underdense amorphous InGaZnO4 of density 4.75 g/cm³, H atom (neighbours Ga at 1.62 Å (which has 3 O), In at 2.13 Å (4 O); nearest O at 2.80 and 2.80 Å) at an O vacancy holding two H (charge +2; as one H on metal and a hydroxyl; the missing O was bonded to 2 In and 1 Ga; nearest metals Ga at 1.7 Å, In at 2.0 Å, In at 2.3 Å, In at 3.6 Å and Zn at 4.6 Å); DFT (r2SCAN) (remark: such values missed their lab check, which had only other elements; a learned potential made the glass); C_Q(²H): 0.078 MHz; EFG asymmetry parameter η: 0.10